Computed values

Calculations on Hf2S (space group P63/mmc) (+0.75% shear strain between [0001] and [11-20]) with hybrid DFT (HSE06) yield a density of states within about 0.2 eV of the Fermi energy of 0.334 states/eV per atom, an energy difference ΔE with respect to the unstrained lattice of 0.380 meV atom⁻¹ and a shear stress of 0.838 GPa.

With MACE-MPA-0 (machine-learned potential), we obtain for Al3Ir2RuSc3 (space group P-62m) (-2.4% uniaxial strain along [0001]) an average volume per atom of 16 Å^3/atom.

Calculations on FeSnY (space group P4/nmm) (on the lattice of YFeGe) with DFT (LDA) yield a net magnetization of 0.1 μB per atom.

With DFT (LDA), we obtain for C4CuGaN4 (space group P-43m) a computed bandgap energy of 3.2 eV.

With PBEsol+DMFT, we obtain for wolframite nickel(II) tungstate (+4.5% uniaxial strain along [010]) a computed bandgap energy of 3.3 eV. Experimentally, unstrained NiWO4 (wolframite, P2/c) has a band gap of 2.97 eV.

With DFT (LDA), we obtain for Ni4SbSn3 (space group Pmm2) a density of states within about 0.4 eV of the Fermi energy of 0.498 states/eV per atom.

With PET-MAD-S 1.6 (machine-learned potential), we obtain for ordered ZnS0.75Te0.25 (space group R3m) (at 4 GPa) an average volume per atom of 21 Å^3/atom.

Calculations on MnF3 (manganese trifluoride) (space group C2/c) (spins up-up-down-down) with DFT (r2SCAN) yield a computed bandgap energy of 0.0 eV.